DFT results

* gamma-Y2Si2O7 (010) surface, 10.8 Å film: AM05 (remark: doubtful: it includes the strain energy of another functional's geometry) surface formation energy 1.10 J/m2
* Pt2SSeTe2 (11-20) surface (space group P3m1), 7.8 Å film: DFT (PBEsol) surface formation energy 1.01 J/m2
* HfMoN2 (space group P-6m2), (11-20) surface, 4.4 Å film: MACE-MPA-0 (machine-learned potential) surface formation energy 1.65 J/m2
* NbAlN2 (11-20) surface (space group P-3m1), 4.3 Å film: DFT-LDA surface formation energy 2.93 J/m2
* NiCu (space group C2/m), (110) surface, 7.1 Å film: WC (remark: doubtful: it includes the strain energy of another functional's geometry) surface formation energy 2.76 J/m2
* NiMoP2 (10-10) surface (space group P63/mmc), 8.7 Å film: DFT (PBE) surface formation energy 1.63 J/m2
* ScAuGe (100) surface (space group P4/nmm), 7.1 Å film: PET-OMAD-S (machine-learned potential) surface formation energy 0.91 J/m2
* C54 TiSi2 (space group Fddd), (001) surface, 6.4 Å film: DFT (PBEsol) surface formation energy 2.14 J/m2